First-principles data

r²SCAN predicts that CsHgSb (space group R3m) has a DOS within ~0.2 eV of E_F of 0.064 states/eV per atom.

r²SCAN+SOC gives ScMo₅ (space group C2/m) (+1.5% biaxial strain in the (001) plane) a DOS within ~0.2 eV of E_F of 0.663 states/eV per atom, a total energy per atom referenced to zero strain of 8.717 meV per atom and a mean biaxial stress (tension positive) of 5.553 GPa.